{"formula": "BaIr2In9", "sg": "P6/mmm", "xc": "PBEsol", "formation energy [eV atom⁻¹]": -0.29}
{"formula": "IBr", "sg": "Cmcm", "xc": "HSE06+D3", "formation energy [eV atom⁻¹]": -0.06, "measured": "IBr (Cmc21): formation enthalpy = -2.5 kcal/mol (from solid iodine and liquid bromine, calorimetry)"}
{"formula": "Li2PdAu", "sg": "I4/mmm", "xc": "r2SCAN", "formation energy [eV atom⁻¹]": -0.51}
{"formula": "LiCaSc2C4", "sg": "Immm", "xc": "r2SCAN", "formation energy [eV atom⁻¹]": -0.28}
{"formula": "BiHf4Te3", "sg": "P-6m2", "xc": "rev-vdW-DF2", "formation energy [eV atom⁻¹]": -0.52}
{"formula": "Ti2RuIr", "sg": "Fm-3m", "xc": "PBEsol", "formation energy [eV atom⁻¹]": -0.78}
{"formula": "LiScSe2", "sg": "Pmmn", "xc": "r2SCAN", "formation energy [eV atom⁻¹]": -1.80}
{"formula": "NaGa(SO4)2", "sg": "C2/m", "xc": "r2SCAN", "formation energy [eV atom⁻¹]": -1.74}
{"formula": "SrSc2Se4", "sg": "P2/m", "xc": "r²SCAN+rVV10", "formation energy [eV atom⁻¹]": -2.08}
{"formula": "Mg2ZrTl", "sg": "P4/mmm", "xc": "r2SCAN", "formation energy [eV atom⁻¹]": -0.15}
{"formula": "LiMg2In2", "sg": "I4/mmm", "xc": "r2SCAN", "formation energy [eV atom⁻¹]": -0.19}
{"formula": "NdOs4B4", "sg": "P42/n", "xc": "r²SCAN+rVV10", "formation energy [eV atom⁻¹]": -0.42}